Relaxed structures from a DFT study of these cases:
- P on Si's site with added H near the interface of SiO2 on Si0.75Ge0.25(001) strained to Si
- P on Si's site near the interface of SiO2 on Si0.75Ge0.25(001) strained to Si

They can include metastable forms and reference structures, such as a clean host or a free molecule. Learned potentials proposed many of the starting structures, and made any amorphous part.

A periodic cell (Ge20H6O69PSi112, charge -1), relaxed in r2SCAN:
208
Lattice="10.8886 0 0 0 10.8886 0 0.5327 0.1803 30.2467" pbc="T T T"
O 2.827 8.218 0.144
O 8.338 2.729 0.244
Si 4.422 4.131 0.647
Si 1.673 7.123 0.608
Si 3.949 9.335 0.641
Si 1.305 1.303 0.72
Si 7.266 1.585 0.774
Si 7.473 7.4 0.777
Si 9.161 9.123 0.76
Si 9.452 3.795 0.85
Si 2.828 5.432 1.851
Si 2.842 0.056 1.981
Si 8.338 5.542 1.983
Si 0.109 8.223 1.98
Si 5.593 8.223 1.951
Si 5.697 2.789 2.065
Si 8.305 10.866 2.104
Si 0.057 2.62 2.182
Si 4.225 1.426 3.334
Si 1.517 4.084 3.319
Si 4.214 6.799 3.266
Si 7.014 4.171 3.41
Si 9.711 6.83 3.391
Si 1.484 9.573 3.356
Si 6.866 9.569 3.417
Si 9.62 1.299 3.53
Si 2.885 2.78 4.714
Si 2.881 8.188 4.657
Si 8.305 8.209 4.715
Ge 5.514 0.035 4.794
Si 8.318 2.775 4.786
Ge 0.147 5.418 4.762
Ge 5.54 5.466 4.751
Ge 0.13 10.838 4.85
Ge 1.548 6.845 6.136
Si 4.157 9.513 6.148
Ge 1.53 1.417 6.164
Ge 6.937 1.428 6.185
Si 4.197 4.095 6.165
Si 9.67 4.069 6.189
Ge 6.952 6.865 6.161
Si 9.613 9.495 6.202
Si 8.308 5.436 7.523
Si 5.534 8.21 7.541
Si 11.002 8.162 7.527
Si 2.848 10.877 7.537
Si 11.012 2.739 7.569
Si 5.546 2.772 7.554
Si 2.876 5.453 7.551
Si 8.294 10.901 7.555
Si 4.184 1.392 8.872
Si 9.63 1.395 8.93
Si 1.519 4.076 8.901
Si 6.958 4.092 8.899
Si 4.194 6.847 8.928
Si 9.649 6.806 8.878
Si 1.48 9.514 8.882
Si 6.916 9.549 8.899
Si 8.29 8.169 10.202
Si 2.877 2.738 10.268
Si 8.291 2.768 10.299
Ge 5.572 5.437 10.289
Ge 10.998 5.411 10.262
Si 2.826 8.209 10.283
Ge 10.979 10.843 10.284
Ge 5.517 10.919 10.269
Si 9.566 9.463 11.648
Ge 1.52 1.364 11.664
Ge 6.888 1.432 11.71
Si 4.216 4.06 11.686
Si 9.663 4.081 11.713
Ge 1.5 6.786 11.699
Ge 6.977 6.856 11.697
Si 4.145 9.575 11.674
Si 11.024 2.71 13.027
Si 10.897 8.12 13.003
Si 5.523 8.239 12.977
Si 8.213 10.815 12.97
Si 2.914 5.405 13.056
Si 8.322 5.443 13.088
Si 2.842 10.894 13.116
Si 5.517 2.793 13.154
Si 9.59 1.283 14.234
Si 1.404 9.422 14.322
Si 1.571 4.018 14.37
Si 4.253 6.878 14.354
Si 6.854 9.527 14.394
Si 4.156 1.429 14.549
Si 6.974 4.134 14.508
P 9.617 6.829 14.466
Si 10.879 10.753 15.564
Si 8.358 2.63 15.69
Si 2.799 8.15 15.686
Si 8.257 8.237 15.735
Ge 11.099 5.362 15.761
Ge 5.751 5.735 15.827
Si 3.014 2.968 15.931
Ge 5.552 10.908 15.878
O 1.051 0.89 16.288
Si 10.052 3.61 16.962
Si 7.271 1.139 17.13
Si 4.192 4.596 17.066
Si 1.798 6.57 17.089
Si 3.952 9.596 17.086
Si 9.416 9.751 17.063
Si 0.799 2.014 17.425
O 2.312 2.615 17.442
Ge 6.958 7.162 17.459
O 3.003 5.596 17.632
O 8.332 10.864 17.626
H 3.026 10.5 17.825
O 5.001 3.973 18.34
H 9.642 4.004 18.321
O 6.789 1.995 18.443
O 1.085 7.202 18.411
O 9.965 8.944 18.388
Si 5.364 8.559 18.583
O 11.187 1.228 18.755
Si 6.306 3.398 19.09
O 7.536 4.464 19.14
Si 10.618 7.663 19.145
O 9.587 6.402 19.189
Si 8.001 6.018 19.361
O 5.945 9.855 19.44
O 4.801 7.521 19.744
Si 10.912 1.251 20.339
O 5.839 3.116 20.598
O 11.034 8.144 20.635
O 9.324 1.193 20.712
O 0.666 2.612 20.896
Si 5.639 10.415 20.933
O 0.692 10.786 20.95
O 4.644 0.795 21.001
O 7.742 6.326 20.954
O 3.254 2.976 21.245
Si 4.579 7.67 21.346
Si 4.714 2.349 21.457
O 1.59 4.977 21.625
Si 10.926 9.446 21.588
O 7.032 10.906 21.566
O 3.051 7.266 21.691
Si 8.589 0.264 21.831
Si 1.777 3.357 21.791
O 4.931 9.203 21.756
O 9.345 9.721 21.847
O 5.529 6.685 22.198
Si 7.026 6.118 22.397
Si 2.338 6.085 22.536
O 6.994 4.559 22.86
O 5.217 2.53 22.99
O 0.782 9.175 22.986
O 8.741 0.972 23.269
O 1.512 2.842 23.297
O 3.477 5.261 23.338
O 1.349 6.714 23.642
O 7.724 6.972 23.587
Si 6.209 3.508 23.823
H 1.961 3.257 24.042
Si 0.672 8.082 24.168
O 10.028 7.765 24.484
Si 8.104 1.221 24.725
O 7.215 2.574 24.672
O 5.341 4.37 24.884
Si 3.926 5.137 24.878
Si 8.591 7.232 24.931
O 7.203 10.816 25.148
O 2.749 4.236 25.544
O 4.063 6.596 25.544
O 1.379 8.644 25.487
O 9.341 1.461 25.736
O 8.736 5.829 25.74
O 7.958 8.378 25.895
O 5.444 8.853 25.952
H 2.842 10.617 26.084
Si 6.892 9.575 26.158
O 0.77 2.718 26.392
Si 4.55 7.68 26.65
Si 2.149 9.457 26.656
Si 10.167 2.258 26.872
Si 2.046 3.596 26.855
O 9.361 3.63 27.208
Si 8.983 5.212 27.222
O 3.248 8.413 27.276
O 3.136 2.646 27.569
O 5.308 4.176 27.647
O 6.938 10.206 27.653
O 1.644 4.811 27.828
O 5.408 6.854 27.755
O 1.085 9.977 27.757
O 10.203 6.053 27.909
O 5.385 1.468 27.967
O 10.355 1.21 28.095
O 7.616 5.393 28.053
Si 4.587 2.845 28.254
Si 6.033 5.47 28.335
Si 6.167 0.258 28.731
Si 0.59 5.563 28.797
Si 11.038 10.794 28.8
O 9.935 9.78 29.421
O 1.388 6.769 29.513
O 5.114 10.22 29.538
H 7.721 7.343 29.588
O 7.235 0.968 29.703
O 4.441 3.144 29.837
O 10.911 4.489 29.849
O 5.777 5.389 29.936
H 2.364 2.451 29.998
O 1.009 0.379 30.074

A periodic cell (Ge20H6O69PSi112, net moment 1 μB), relaxed in r2SCAN:
208
Lattice="10.8886 0 0 0 10.8886 0 0.5327 0.1803 30.2467" pbc="T T T"
O 8.334 2.72 0.249
O 2.822 8.208 0.153
Si 4.415 4.124 0.635
Si 1.666 7.112 0.599
Si 3.945 9.328 0.632
Si 1.294 1.291 0.71
Si 7.258 1.575 0.764
Si 9.449 3.789 0.839
Si 7.463 7.389 0.764
Si 9.153 9.114 0.75
Si 2.823 5.424 1.845
Si 5.589 8.214 1.944
Si 2.835 0.05 1.973
Si 8.331 5.535 1.973
Si 0.104 8.213 1.972
Si 5.69 2.779 2.056
Si 8.299 10.859 2.097
Si 0.054 2.616 2.177
Si 4.221 1.416 3.329
Si 1.51 4.08 3.316
Si 4.211 6.787 3.26
Si 1.478 9.565 3.347
Si 7.007 4.162 3.401
Si 9.707 6.819 3.383
Si 6.859 9.562 3.41
Si 9.619 1.29 3.521
Si 2.881 2.772 4.712
Ge 5.538 5.458 4.745
Si 2.877 8.181 4.653
Si 8.301 8.201 4.714
Ge 5.513 0.031 4.791
Si 8.317 2.767 4.78
Ge 0.147 5.416 4.76
Ge 0.129 10.832 4.843
Ge 1.545 6.841 6.131
Si 4.157 9.509 6.142
Ge 1.524 1.407 6.156
Ge 6.936 1.422 6.178
Si 4.196 4.09 6.159
Si 9.669 4.065 6.182
Ge 6.946 6.854 6.152
Si 9.612 9.491 6.196
Si 8.307 5.435 7.519
Si 2.876 5.454 7.547
Si 5.538 8.204 7.536
Si 11.006 8.161 7.526
Si 2.847 10.878 7.532
Si 11.015 2.733 7.565
Si 5.55 2.767 7.551
Si 8.295 10.9 7.552
Si 4.185 1.389 8.869
Si 9.634 1.386 8.931
Si 1.519 4.075 8.896
Si 6.956 4.091 8.898
Si 4.2 6.842 8.925
Si 9.652 6.801 8.875
Si 1.479 9.516 8.884
Si 6.915 9.547 8.895
Si 8.294 8.169 10.203
Si 2.882 2.741 10.267
Si 8.294 2.765 10.301
Ge 5.578 5.438 10.291
Ge 11.002 5.411 10.261
Si 2.834 8.209 10.283
Ge 10.99 10.849 10.293
Ge 5.521 10.92 10.268
Si 9.573 9.467 11.648
Ge 1.528 1.37 11.668
Ge 6.887 1.43 11.706
Si 4.22 4.066 11.687
Si 9.668 4.081 11.712
Ge 1.503 6.784 11.691
Ge 6.98 6.855 11.696
Si 4.154 9.576 11.676
Si 11.033 2.713 13.034
Si 10.914 8.117 13.007
Si 5.537 8.242 12.983
Si 8.216 10.825 12.974
Si 2.919 5.419 13.059
Si 8.328 5.446 13.094
Si 2.849 10.902 13.121
Si 5.528 2.795 13.156
Si 9.596 1.288 14.238
Si 1.411 9.43 14.328
Si 1.569 4.034 14.377
Si 4.263 6.884 14.361
Si 6.867 9.529 14.401
Si 6.976 4.141 14.515
P 9.631 6.823 14.473
Si 4.169 1.427 14.556
Si 10.889 10.764 15.575
Si 8.363 2.64 15.694
Si 2.813 8.163 15.692
Ge 11.105 5.385 15.776
Ge 5.76 5.744 15.838
Si 8.268 8.233 15.756
Si 3.02 2.974 15.939
Ge 5.568 10.913 15.887
O 1.058 0.91 16.286
Si 10.054 3.626 16.966
Si 7.282 1.149 17.14
Si 4.198 4.602 17.074
Si 1.81 6.593 17.101
Si 3.963 9.609 17.093
Si 9.43 9.757 17.077
Si 0.801 2.025 17.434
O 2.313 2.629 17.445
Ge 6.963 7.168 17.475
O 3.003 5.6 17.628
O 8.344 10.872 17.624
H 3.033 10.523 17.813
O 5.008 3.979 18.343
H 9.639 4.025 18.32
O 6.796 2.004 18.445
O 1.093 7.217 18.419
O 9.977 8.954 18.398
Si 5.367 8.57 18.597
O 11.176 1.232 18.75
Si 6.312 3.405 19.1
O 7.542 4.472 19.137
O 9.594 6.41 19.189
Si 10.626 7.672 19.162
Si 8.012 6.021 19.375
O 5.95 9.867 19.442
O 4.801 7.527 19.744
Si 10.912 1.257 20.342
O 5.843 3.123 20.603
O 11.041 8.15 20.647
O 9.324 1.2 20.715
O 0.67 2.622 20.88
Si 5.641 10.424 20.941
O 0.694 10.792 20.948
O 4.646 0.803 20.998
O 7.747 6.329 20.959
O 3.256 2.984 21.235
Si 4.579 7.674 21.351
Si 4.713 2.356 21.461
O 1.59 4.985 21.619
Si 10.93 9.456 21.598
O 7.035 10.913 21.57
O 3.051 7.271 21.689
Si 8.591 0.27 21.838
Si 1.778 3.365 21.783
O 4.932 9.209 21.755
O 9.349 9.728 21.847
O 5.531 6.688 22.195
Si 7.025 6.119 22.404
Si 2.337 6.09 22.536
O 6.992 4.56 22.861
O 5.211 2.536 22.992
O 0.784 9.186 22.997
O 8.744 0.977 23.274
O 1.51 2.843 23.285
O 3.476 5.263 23.336
O 1.35 6.72 23.64
O 7.724 6.975 23.589
Si 6.206 3.51 23.828
H 1.957 3.251 24.034
Si 0.672 8.085 24.173
O 10.029 7.764 24.485
Si 8.097 1.219 24.728
O 7.21 2.573 24.675
O 5.34 4.375 24.887
Si 3.921 5.136 24.876
Si 8.592 7.232 24.933
O 7.194 10.812 25.142
O 2.746 4.226 25.537
O 1.377 8.641 25.496
O 4.048 6.591 25.55
O 9.328 1.451 25.749
O 8.734 5.826 25.741
O 7.958 8.376 25.897
O 5.44 8.845 25.947
Si 6.887 9.569 26.15
H 2.836 10.621 26.092
O 0.762 2.709 26.386
Si 4.544 7.677 26.649
Si 2.148 9.457 26.66
Si 2.039 3.588 26.844
Si 10.16 2.253 26.872
O 9.359 3.626 27.215
Si 8.976 5.207 27.22
O 3.248 8.416 27.284
O 3.124 2.639 27.569
O 5.297 4.171 27.648
O 6.932 10.2 27.648
O 1.635 4.805 27.817
O 5.402 6.851 27.757
O 1.085 9.972 27.769
O 10.19 6.049 27.917
O 5.377 1.464 27.967
O 10.354 1.209 28.103
O 7.608 5.385 28.054
Si 4.576 2.839 28.248
Si 6.026 5.465 28.329
Si 6.16 0.252 28.72
Si 0.584 5.555 28.787
Si 11.028 10.787 28.799
O 9.921 9.77 29.417
O 1.384 6.759 29.51
O 5.109 10.214 29.535
H 7.713 7.336 29.575
O 7.228 0.956 29.7
O 4.428 3.135 29.835
O 10.916 4.48 29.848
O 5.771 5.383 29.934
H 2.353 2.427 29.979
O 0.981 0.36 30.094

A periodic cell (Ge20H6O69PSi112, charge +1), relaxed in r2SCAN:
208
Lattice="10.8886 0 0 0 10.8886 0 0.5327 0.1803 30.2467" pbc="T T T"
O 2.823 8.199 0.161
O 8.335 2.713 0.254
Si 4.413 4.115 0.632
Si 1.666 7.102 0.596
Si 3.945 9.321 0.63
Si 1.29 1.282 0.71
Si 9.151 9.104 0.747
Si 7.257 1.567 0.761
Si 9.452 3.781 0.837
Si 7.461 7.378 0.76
Si 2.822 5.415 1.844
Si 5.589 8.205 1.942
Si 2.835 0.043 1.972
Si 8.33 5.527 1.969
Si 0.103 8.204 1.968
Si 5.69 2.771 2.053
Si 8.298 10.851 2.094
Si 0.056 2.609 2.179
Si 4.223 1.406 3.326
Si 1.511 4.073 3.317
Si 4.211 6.777 3.256
Si 1.478 9.556 3.342
Si 7.007 4.153 3.396
Si 9.707 6.808 3.38
Si 6.859 9.553 3.407
Si 9.62 1.279 3.517
Si 2.884 2.763 4.711
Ge 5.54 5.449 4.741
Si 2.879 8.174 4.65
Si 8.303 8.192 4.712
Si 8.319 2.758 4.778
Ge 0.149 5.41 4.761
Ge 0.13 10.822 4.839
Ge 5.515 10.912 4.789
Ge 1.524 1.397 6.149
Ge 1.546 6.836 6.128
Ge 6.947 6.843 6.145
Si 4.16 9.502 6.139
Ge 6.938 1.413 6.174
Si 4.199 4.082 6.156
Si 9.67 4.058 6.179
Si 9.616 9.484 6.192
Si 5.555 2.759 7.548
Si 2.879 5.45 7.542
Si 8.309 5.431 7.515
Si 5.545 8.196 7.53
Si 11.012 8.156 7.526
Si 2.849 10.876 7.529
Si 8.298 10.894 7.549
Si 0.132 2.723 7.562
Si 4.189 1.383 8.867
Si 9.643 1.373 8.931
Si 1.523 4.069 8.891
Si 6.958 4.086 8.897
Si 4.209 6.833 8.921
Si 9.657 6.793 8.872
Si 1.482 9.514 8.884
Si 6.918 9.541 8.892
Si 8.301 8.164 10.208
Si 2.89 2.741 10.268
Si 8.301 2.758 10.303
Ge 5.586 5.434 10.295
Ge 11.007 5.406 10.261
Si 2.847 8.207 10.283
Ge 5.526 10.915 10.267
Ge 11.005 10.852 10.303
Si 9.582 9.471 11.65
Ge 1.538 1.373 11.677
Ge 6.888 1.422 11.701
Si 4.225 4.07 11.693
Si 9.676 4.077 11.713
Ge 1.51 6.78 11.681
Ge 6.984 6.85 11.697
Si 4.166 9.572 11.681
Si 11.043 2.713 13.049
Si 10.937 8.108 13.016
Si 5.552 8.237 12.996
Si 8.222 10.832 12.984
Si 2.923 5.435 13.07
Si 8.335 5.443 13.105
Si 2.857 10.905 13.131
Si 5.543 2.792 13.163
Si 9.604 1.291 14.251
Si 1.419 9.434 14.343
Si 1.562 4.054 14.392
Si 4.275 6.887 14.377
Si 6.887 9.523 14.412
Si 6.978 4.145 14.53
P 9.649 6.809 14.484
Si 4.186 1.419 14.567
Si 10.903 10.776 15.595
Si 8.371 2.646 15.707
Si 2.831 8.176 15.708
Ge 11.108 5.415 15.808
Si 8.287 8.217 15.794
Ge 5.769 5.752 15.86
Ge 5.591 10.913 15.906
Si 3.026 2.977 15.958
O 1.066 0.933 16.291
Si 10.055 3.641 16.979
Si 4.208 4.604 17.094
Si 1.827 6.619 17.128
Si 3.978 9.621 17.11
Si 9.452 9.759 17.103
Si 7.298 1.156 17.161
Si 0.805 2.036 17.454
O 2.316 2.643 17.46
Ge 6.969 7.169 17.506
O 3.002 5.599 17.631
O 8.356 10.872 17.629
H 3.045 10.548 17.808
H 9.634 4.04 18.331
O 5.02 3.983 18.357
O 1.107 7.228 18.444
O 9.995 8.96 18.421
O 6.806 2.012 18.456
Si 5.372 8.581 18.623
O 11.159 1.234 18.75
Si 6.321 3.409 19.124
O 7.55 4.476 19.149
O 9.605 6.417 19.2
Si 10.638 7.678 19.194
Si 8.027 6.02 19.405
O 5.955 9.878 19.456
O 4.802 7.532 19.752
Si 10.913 1.263 20.353
O 5.849 3.12 20.62
O 9.327 1.21 20.728
O 11.049 8.155 20.675
O 0.683 2.633 20.86
O 4.646 0.806 21.011
O 7.76 6.328 20.981
Si 5.646 10.43 20.962
O 0.7 10.798 20.95
O 3.262 2.994 21.242
Si 4.581 7.674 21.366
Si 4.713 2.358 21.48
O 1.59 4.992 21.619
Si 10.938 9.469 21.622
O 7.04 10.921 21.581
O 3.053 7.274 21.694
Si 1.781 3.373 21.784
O 4.941 9.207 21.765
Si 8.596 0.281 21.855
O 9.355 9.739 21.858
O 5.534 6.679 22.195
Si 7.027 6.114 22.425
Si 2.336 6.095 22.543
O 6.996 4.554 22.873
O 5.212 2.535 23.009
O 0.793 9.203 23.018
O 8.746 0.988 23.288
O 1.498 2.841 23.277
O 3.473 5.265 23.341
O 1.347 6.728 23.642
O 7.714 6.975 23.607
Si 6.207 3.51 23.845
H 1.946 3.235 24.034
Si 0.67 8.09 24.185
O 10.022 7.77 24.477
Si 8.092 1.217 24.744
O 7.206 2.572 24.696
O 5.339 4.383 24.896
Si 3.915 5.134 24.883
Si 8.594 7.232 24.944
O 7.19 10.806 25.144
O 2.744 4.213 25.535
O 1.366 8.631 25.517
O 4.034 6.588 25.561
O 8.744 5.825 25.748
O 9.319 1.44 25.769
O 7.962 8.374 25.912
O 5.441 8.835 25.946
H 2.827 10.619 26.087
Si 6.885 9.563 26.152
O 0.758 2.699 26.387
Si 4.54 7.675 26.654
Si 2.148 9.457 26.668
Si 2.033 3.579 26.843
Si 10.158 2.248 26.883
O 9.361 3.624 27.226
Si 8.974 5.203 27.227
O 3.252 8.422 27.293
O 3.115 2.633 27.576
O 5.287 4.167 27.653
O 6.928 10.195 27.651
O 1.627 4.8 27.811
O 5.396 6.848 27.765
O 1.093 9.975 27.784
O 10.18 6.047 27.937
O 5.372 1.46 27.97
O 10.357 1.212 28.121
O 7.602 5.379 28.055
Si 4.569 2.833 28.249
Si 6.02 5.461 28.328
Si 6.157 0.247 28.718
Si 0.583 5.548 28.787
Si 11.026 10.783 28.806
O 9.917 9.761 29.418
O 1.387 6.75 29.511
O 5.108 10.21 29.54
H 7.709 7.323 29.573
O 7.225 0.95 29.701
O 4.424 3.125 29.84
O 10.928 4.472 29.858
O 5.768 5.377 29.938
H 2.346 2.413 29.974
O 0.966 0.346 30.117

A periodic cell (Ge20H6O69PSi112, charge +1), relaxed in HSE06:
208
Lattice="10.8886 0 0 0 10.8886 0 0.5327 0.1803 30.2467" pbc="T T T"
O 2.829 8.19 0.186
O 8.331 2.713 0.282
Si 4.419 4.122 0.638
Si 1.673 7.094 0.614
Si 1.294 1.268 0.719
Si 3.948 9.313 0.65
Si 7.256 1.564 0.775
Si 7.471 7.376 0.787
Si 9.16 9.105 0.763
Si 9.45 3.777 0.858
Si 2.833 5.416 1.86
Si 2.829 0.028 1.987
Si 8.332 5.522 1.992
Si 0.106 8.196 1.98
Si 5.595 8.199 1.958
Si 5.685 2.766 2.059
Si 8.299 10.848 2.105
Si 0.061 2.6 2.185
Si 4.218 1.401 3.33
Si 1.516 4.066 3.32
Si 4.215 6.775 3.27
Si 7.003 4.145 3.404
Si 9.709 6.805 3.391
Si 1.477 9.544 3.355
Si 6.863 9.548 3.415
Si 9.621 1.276 3.524
Si 2.884 2.758 4.715
Ge 5.539 5.442 4.748
Si 2.88 8.168 4.659
Si 8.304 8.188 4.717
Si 8.319 2.753 4.78
Ge 0.153 5.402 4.763
Ge 0.128 10.815 4.844
Ge 5.513 10.908 4.79
Ge 1.547 6.828 6.132
Ge 6.947 6.838 6.148
Si 4.159 9.497 6.142
Ge 1.523 1.393 6.151
Ge 6.937 1.408 6.175
Si 4.196 4.076 6.16
Si 9.669 4.052 6.18
Si 9.612 9.478 6.197
Si 5.553 2.755 7.546
Si 2.878 5.443 7.545
Si 8.309 5.425 7.513
Si 11.009 8.15 7.524
Si 5.542 8.192 7.53
Si 2.848 10.869 7.528
Si 8.296 10.888 7.549
Si 11.016 2.718 7.561
Si 4.187 1.379 8.861
Si 9.638 1.369 8.927
Si 1.519 4.063 8.887
Si 6.957 4.08 8.89
Si 4.206 6.83 8.918
Si 9.654 6.789 8.867
Si 1.479 9.508 8.878
Si 6.915 9.536 8.887
Si 8.297 8.159 10.198
Si 2.886 2.735 10.259
Si 8.296 2.753 10.297
Ge 5.583 5.429 10.286
Ge 11.004 5.403 10.253
Si 2.841 8.202 10.276
Ge 11.001 10.845 10.294
Ge 5.523 10.91 10.261
Si 9.576 9.463 11.639
Ge 1.535 1.366 11.665
Ge 6.884 1.418 11.696
Si 4.22 4.063 11.68
Si 9.669 4.073 11.701
Ge 1.506 6.775 11.675
Ge 6.979 6.847 11.687
Si 4.158 9.569 11.67
Si 11.036 2.708 13.029
Si 10.929 8.105 13.008
Si 5.542 8.233 12.979
Si 8.219 10.823 12.972
Si 2.922 5.427 13.055
Si 8.33 5.439 13.091
Si 2.851 10.898 13.12
Si 5.533 2.788 13.151
Si 9.603 1.287 14.23
Si 1.413 9.433 14.332
Si 1.555 4.048 14.367
Si 4.267 6.883 14.36
Si 6.876 9.516 14.393
Si 6.968 4.142 14.511
P 9.638 6.806 14.467
Si 4.175 1.413 14.552
Si 10.893 10.773 15.579
Si 8.361 2.638 15.674
Si 2.825 8.169 15.691
Ge 11.099 5.411 15.772
Ge 5.762 5.75 15.842
Si 8.267 8.204 15.772
Si 3.007 2.971 15.936
Ge 5.581 10.904 15.887
O 1.045 0.914 16.305
Si 10.04 3.64 16.939
Si 7.29 1.153 17.131
Si 4.194 4.596 17.067
Si 1.815 6.609 17.102
Si 3.973 9.611 17.095
Si 9.432 9.749 17.069
Si 0.787 2.041 17.441
O 2.296 2.645 17.433
Ge 6.956 7.161 17.499
O 2.989 5.59 17.601
O 8.345 10.868 17.593
H 3.038 10.539 17.786
O 5.016 3.978 18.323
H 9.607 4.055 18.281
O 6.803 2.019 18.418
O 1.087 7.216 18.41
O 9.98 8.942 18.375
Si 5.361 8.579 18.618
O 11.14 1.28 18.756
Si 6.31 3.405 19.097
O 7.538 4.472 19.136
O 9.593 6.416 19.191
Si 10.626 7.675 19.163
Si 8.02 6.011 19.399
O 5.937 9.878 19.446
O 4.8 7.535 19.752
Si 10.901 1.283 20.357
O 5.828 3.11 20.586
O 11.045 8.175 20.632
O 9.32 1.227 20.74
O 0.672 2.643 20.883
O 0.688 10.811 20.93
O 4.637 0.801 21.002
O 7.759 6.31 20.976
Si 5.637 10.43 20.951
O 3.25 2.987 21.239
Si 4.586 7.678 21.365
Si 4.703 2.354 21.462
O 1.594 4.992 21.638
Si 10.928 9.477 21.589
O 7.035 10.92 21.559
O 3.063 7.267 21.694
Si 8.587 0.278 21.846
Si 1.779 3.374 21.796
O 4.937 9.212 21.759
O 9.347 9.74 21.823
O 5.551 6.7 22.196
Si 7.035 6.115 22.424
Si 2.338 6.101 22.551
O 6.978 4.559 22.875
O 5.212 2.534 22.983
O 0.775 9.205 22.985
O 8.731 0.955 23.292
O 1.509 2.838 23.288
O 3.47 5.278 23.356
O 1.348 6.749 23.636
O 7.743 6.962 23.602
Si 6.195 3.502 23.834
H 1.936 3.246 24.046
Si 0.671 8.113 24.17
O 10.032 7.79 24.493
Si 8.085 1.213 24.742
O 7.198 2.563 24.672
O 5.319 4.351 24.894
Si 3.911 5.127 24.893
Si 8.606 7.24 24.946
O 7.184 10.813 25.169
O 2.729 4.224 25.546
O 1.384 8.679 25.48
O 4.055 6.575 25.573
O 9.316 1.46 25.756
O 8.765 5.843 25.76
O 7.956 8.381 25.901
O 5.441 8.83 25.968
H 2.847 10.637 26.125
Si 6.881 9.565 26.166
O 0.76 2.696 26.402
Si 4.539 7.667 26.665
Si 2.15 9.466 26.665
Si 10.155 2.248 26.88
Si 2.032 3.579 26.854
O 9.365 3.628 27.225
Si 8.983 5.207 27.233
O 3.239 8.41 27.281
O 3.126 2.643 27.577
O 5.309 4.159 27.665
O 6.917 10.193 27.665
O 1.621 4.787 27.832
O 5.386 6.84 27.781
O 1.08 9.964 27.775
O 5.365 1.457 28.001
O 10.187 6.04 27.956
O 10.344 1.194 28.103
O 7.606 5.391 28.051
Si 4.573 2.838 28.261
Si 6.028 5.459 28.337
Si 6.155 0.244 28.738
Si 0.584 5.539 28.808
Si 11.023 10.778 28.8
O 9.927 9.759 29.436
O 1.396 6.732 29.535
H 7.726 7.311 29.602
O 5.116 10.208 29.569
O 7.225 0.947 29.717
O 4.412 3.147 29.845
O 10.922 4.474 29.881
O 5.783 5.372 29.945
H 2.385 2.401 30.006
O 0.972 0.358 30.096
